1. LaZr₂Ir₂ (space group I4/mmm), at 3 GPa: PET-MAD-S 1.6 (machine-learned potential) lowest optical phonon frequency at Γ (imaginary shown as negative) 64.21 cm⁻¹
2. MgGa₂SnAs₄ (space group I4̄2m): DFT-PBEsol lowest optical phonon frequency at Γ (imaginary shown as negative) 62.30 cm⁻¹, directionally averaged lattice thermal conductivity κL at 300 K 11.51 W/m-K, c-axis phonon thermal conductivity κph at T = 300 K 11.56 W/m-K, isotopically pure lattice thermal conductivity κ_pure at 300 K, averaged over x, y and z 11.69 W/m-K
3. Pd₂B (space group Pnnm), -1% uniaxial strain along [001]: DFT-PBEsol lowest optical phonon frequency at Γ (imaginary shown as negative) 102.2 cm⁻¹
4. Sn₂Si₃ (space group R3m): DFT-r2SCAN lowest optical phonon frequency at Γ (imaginary shown as negative) 44.05 cm⁻¹, directionally averaged lattice thermal conductivity κL at 300 K 41.67 W/m-K, lattice contribution to the thermal conductivity normal to the c axis at 300 K 47.39 W/m-K, c-axis phonon thermal conductivity κph at T = 300 K 30.24 W/m-K, isotopically pure lattice thermal conductivity κ_pure at 300 K, averaged over x, y and z 48.20 W/m-K
5. open-framework Si (Si24) (space group Cmcm), +0.5% biaxial strain in the (010) plane: DFT-r2SCAN lowest optical phonon frequency at Γ (imaginary shown as negative) 60.28 cm⁻¹
6. Ba₃VSe₅ (space group I4/mcm): MACE-MPA-0+D3(BJ) (machine-learned potential) lowest optical phonon frequency at Γ (imaginary shown as negative) 44.87 cm⁻¹
7. GaB₂N₂P (space group I4̄m2): PET-OMat-S (machine-learned potential) lowest optical phonon frequency at Γ (imaginary shown as negative) 216.9 cm⁻¹, directionally averaged lattice thermal conductivity κL at 300 K 30.27 W/m-K, lattice contribution to the thermal conductivity normal to the c axis at 300 K 34.59 W/m-K, isotopically pure lattice thermal conductivity κ_pure at 300 K, averaged over x, y and z 31.52 W/m-K
8. NaLaYAg (space group P4mm): PET-OMat-S (machine-learned potential) lowest optical phonon frequency at Γ (imaginary shown as negative) 65.73 cm⁻¹
9. CSe2 (space group Pa-3): HSE06+D3 lowest optical phonon frequency at Γ (imaginary shown as negative) 15.98 cm⁻¹
10. Ga₃BNSb₃ (space group Cm): MACE-MPA-0 (machine-learned potential) (remark: doubtful: it relaxed to a cell whose proportions differ from the given one's by over 8%) lowest optical phonon frequency at Γ (imaginary shown as negative) 46.23 cm⁻¹
11. CdZn₂SeTe₂ (space group P3m1): Stillinger-Weber (force field) lowest optical phonon frequency at Γ (imaginary shown as negative) 50.48 cm⁻¹
12. InAl₃NSb₃ (space group R3m): DFT (LDA) lowest optical phonon frequency at Γ (imaginary shown as negative) 36.16 cm⁻¹
13. Y₂Rh (space group Fm3̄m): SevenNet-0 (machine-learned potential) lowest optical phonon frequency at Γ (imaginary shown as negative) 98.09 cm⁻¹
14. hcp Al, +3.6% shear strain between [1-100] and [0001]: DFT-r2SCAN lowest optical phonon frequency at Γ (imaginary shown as negative) 158.2 cm⁻¹
15. KNa₂P (space group Fm3̄m): SevenNet-l3i5+D3(BJ) (machine-learned potential) lowest optical phonon frequency at Γ (imaginary shown as negative) 127.9 cm⁻¹
16. Ti2Ni3 (space group C2/m): DFT-PBEsol lowest optical phonon frequency at Γ (imaginary shown as negative) 154.9 cm⁻¹
17. PdNi₂Al (space group P4/mmm), -0.5% uniaxial strain along [001]: DFT-r2SCAN lowest optical phonon frequency at Γ (imaginary shown as negative) 156.0 cm⁻¹
18. SnTaGe₂ (space group Pmc2₁): DFT-HSE06 lowest optical phonon frequency at Γ (imaginary shown as negative) 10.84 cm⁻¹
19. Li2ZnSiSe4 (space group I-4): DFT-PBEsol lowest optical phonon frequency at Γ (imaginary shown as negative) 61.50 cm⁻¹
20. Ir₅ZnAl₄ (space group P4/mmm): DFT-PBEsol lowest optical phonon frequency at Γ (imaginary shown as negative) 64.73 cm⁻¹, e-ph resistivity at 300 K (I ∥ ab) 2.629 μΩ cm, phonon-induced electrical resistivity in the c direction at 300 K 3.120 μΩ cm, λ 0.061, electron mean free path (EMFP) at 300 K 84.41 nm
21. NbRh (space group P4/mmm): DFT-r2SCAN lowest optical phonon frequency at Γ (imaginary shown as negative) 153.1 cm⁻¹
22. AuAsS (space group Cm): optB88-vdW lowest optical phonon frequency at Γ (imaginary shown as negative) 66.98 cm⁻¹
23. CaPbTe₂ (space group P4/mmm): DFT-r2SCAN lowest optical phonon frequency at Γ (imaginary shown as negative) 31.68 cm⁻¹, directionally averaged lattice thermal conductivity κL at 300 K 2.150 W/m-K, lattice contribution to the thermal conductivity normal to the c axis at 300 K 2.054 W/m-K, c-axis phonon thermal conductivity κph at T = 300 K 2.340 W/m-K, isotopically pure lattice thermal conductivity κ_pure at 300 K, averaged over x, y and z 2.171 W/m-K
24. BaCaS₂ (space group R3̄m), +1.6% biaxial strain in the (0001) plane: DFT-HSE06 lowest optical phonon frequency at Γ (imaginary shown as negative) 103.3 cm⁻¹